DFT results

[harmonic transition-state theory on RPBE//rev-vdW-DF2] reaction Ir(cod)(Cp)* → Ir(cyclo[CCH2CH2CHCHCH2CH2CH])(Cp)* + H* on Ir(211) precovered with 7.7 NH per nm², 1.82 nm² cell, cod: 1,5-cyclooctadiene (remark: any barrier to entering the layer is left out; may be too fast, as any rise to the separated fragments isn't counted): log10 of the reactive sticking probability at 300 °C, assuming no blocking by the layer = -28.8
[harmonic transition-state theory on optB88-vdW//rev-vdW-DF2] SiHCl3* dissociation into SiCl3* and H* on the Si-terminated (112) surface of tetragonal MoSi2 with 8.1 preadsorbed Cl atoms per nm², surface cell area 1.24 nm² (remark: the same calculation in rev-vdW-DF2 missed its lab check on clean surfaces' barriers; the layer has a lower arrangement that the search missed; the surface itself rearranges; the layer rearranges into a higher form than its reference, and a lower one may exist; may include a further rebuilding of the surface; may be too fast, as any rise to the separated fragments isn't counted): log10 of the reactive sticking probability at 300 °C, assuming no blocking by the layer = -20.9
[harmonic transition-state theory on r2SCAN+rVV10//rev-vdW-DF2] dissociation of adsorbed CH3CH2OH into adsorbed CH2CH2OH and H on Mo(110) with 2.3 preadsorbed Cp ligands per nm², surface cell area 1.75 nm² (remark: the same calculation in rev-vdW-DF2 missed its lab check on clean surfaces' barriers; any barrier to entering the layer is left out): log10 of the reactive sticking probability at 300 °C, assuming no blocking by the layer = -3.3
[harmonic transition-state theory on RPBE//rev-vdW-DF2] reaction Rh(C2H4)2(Cp)* → Rh(cyclo[CCHCHCHCH])(C2H4)2* + H* on Rh(211) precovered with 7.9 O per nm², surface cell area 1.78 nm² (remark: the barrier may be too high, as the path starts above the reactants' lowest state; may be too fast, as any rise to the separated fragments isn't counted): log10 of the reactive sticking probability at 300 °C, assuming no blocking by the layer = -35.3
[harmonic transition-state theory on r2SCAN+rVV10//rev-vdW-DF2] the reaction SiH2I2* → SiHI2* + H* on Co/Si-terminated CoSi(100) precovered with 3.2 Me-amd per nm², 1.56 nm² cell, Me-amd: N,N'-dimethylacetamidinate (remark: the same calculation in rev-vdW-DF2 missed its lab check on clean surfaces' barriers; the layer has a lower arrangement that the search missed; the barrier may be too low, as DFT didn't follow the whole path; any barrier to entering the layer is left out; the slab's lower magnetic state isn't used): log10 of the reactive sticking probability at 300 °C, assuming no blocking by the layer = -1.7
[harmonic transition-state theory on rev-vdW-DF2] reaction TiCpCl3* → TiCl3* + (Cp)* on Al-terminated Al3Ti(110) precovered with 7.1 CH3 per nm², surface cell area 1.4 nm² (remark: this method missed its lab check on clean surfaces' barriers; the layer has a lower arrangement that the search missed; the program warned about an electronic state; the layer rearranges into a lower form than its reference; the search may have missed a lower arrangement of the layer; the layer is metastable; only an estimate, as no saddle converged; may be too fast, as any rise to the separated fragments isn't counted): log10 of the reactive sticking probability at 300 °C, assuming no blocking by the layer = -31.1
[harmonic transition-state theory on rev-vdW-DF2] the reaction ScCp2Cl* → ScCpCl* + (Cp)* on Al/Sc-terminated Al3Sc(111) precovered with 10.3 H per nm², 2.03 nm² cell (remark: this method missed its lab check on clean surfaces' barriers; any barrier to entering the layer is left out; DFT didn't follow the whole path; may be too fast, as any rise to the separated fragments isn't counted): log10 of the reactive sticking probability at 300 °C, assuming no blocking by the layer = -4.3
[harmonic transition-state theory on optB88-vdW//rev-vdW-DF2] bond-breaking step CH3OH* → CH2OH* + hydrogen adatom on ruthenium (10-15) with a preadsorbed CO density of 8.9 nm⁻², surface cell area 1.35 nm² (remark: the same calculation in rev-vdW-DF2 missed its lab check on clean surfaces' barriers; the barrier may be too high, as the path starts above the reactants' lowest state; the layer rearranges into a higher form than its reference, and a lower one may exist; the search may have missed a lower arrangement of the layer; any barrier to entering the layer is left out): log10 of the reactive sticking probability at 300 °C, assuming no blocking by the layer = -3.8
[harmonic transition-state theory on rev-vdW-DF2] SiH3CH3* → CH3* + SiH3* step on Si-terminated TaSi2(10-12) already holding 7.9 CH3O* per nm², surface cell area 1.53 nm² (remark: this method missed its lab check on clean surfaces' barriers; the layer has a lower arrangement that the search missed; the barrier may be too high, as the path starts above the reactants' lowest state; the surface itself rearranges; counts from the reactant's rearranged layer; the top may be too high, as its layer is in a higher form than the reactant's; the search may have missed a lower arrangement of the layer; may include a further rebuilding of the surface): log10 of the reactive sticking probability at 300 °C, assuming no blocking by the layer = -34.4
[harmonic transition-state theory on r2SCAN+rVV10//rev-vdW-DF2] reaction Ti(C6H6)2* → Ti(cyclo[CCHCHCHCHCH])(C6H6)* + H* on Si-terminated C54-TiSi2(111) precovered with 1.7 C6H6 per nm², surface cell area 1.82 nm² (remark: the same calculation in rev-vdW-DF2 missed its lab check on clean surfaces' barriers; the barrier may be too low, as DFT didn't follow the whole path; any barrier to entering the layer is left out; may be too fast, as any rise to the separated fragments isn't counted): log10 of the reactive sticking probability at 300 °C, assuming no blocking by the layer = -0.1
[harmonic transition-state theory on r2SCAN+rVV10//rev-vdW-DF2] reaction AlH3(N(CH3)3)* → AlH2(N(CH3)3)* + H* on Al/Ir-terminated IrAl(110) precovered with 3.9 Al per nm², surface cell area 1.02 nm² (remark: the same calculation in rev-vdW-DF2 missed its lab check on clean surfaces' barriers; the barrier may be far too high, as the path may not begin at the reactant's lowest pose; the saddle has no imaginary mode on a rigid slab; an earlier saddle may be higher; may be too fast, as any rise to the separated fragments isn't counted): log10 of the probability of reaction per surface impingement from the gas at 300 °C = 0.0
[harmonic transition-state theory on optB88-vdW//rev-vdW-DF2] SiHCl3* → SiHCl2* + Cl* on Ni/Si-terminated NiSi(111) with 0.6 iPr-dad per nm², 1.54 nm² cell, iPr-dad: 1,4-diisopropyl-1,4-diazabutadiene (remark: the same calculation in rev-vdW-DF2 missed its lab check on clean surfaces' barriers; the path may rise further; any barrier to entering the layer is left out; only an estimate, as no saddle converged): log10 of the reactive sticking probability at 300 °C, assuming no blocking by the layer = -1.7